harmonic transition-state theory on rev-vdW-DF2 run on the reaction MoCp2Cl2* → Mo(cyclo[CCHCHCHCH])CpCl2* + H* on Mo(110) precovered with 11.4 O per nm², 1.75 nm² cell (remark: this method missed its lab check on clean surfaces' barriers; the layer has a lower arrangement that the search missed; the layer rearranges into a higher form than its reference, and a lower one may exist; may be too fast, as any rise to the separated fragments isn't counted) finished: log10 k_fwd (s⁻¹) at 200 °C = -1.5, log10 k_fwd (s⁻¹) at 300 °C = 1.0, log10 k_fwd (s⁻¹) at 400 °C = 2.7
harmonic transition-state theory on optB88-vdW//rev-vdW-DF2 run on the reaction N2H4* → 2 NH2* on Rh(111) precovered with 1.3 hfac per nm², 1.57 nm² cell, hfac: hexafluoroacetylacetonate (remark: the same calculation in rev-vdW-DF2 missed its lab check on clean surfaces' barriers) finished: log10 k_fwd (s⁻¹) at 200 °C = 9.0, log10 k_fwd (s⁻¹) at 300 °C = 9.9, log10 k_fwd (s⁻¹) at 400 °C = 10.5, log10 of the reverse reaction rate per site in s⁻¹ at unit coverages and 300 °C = -0.8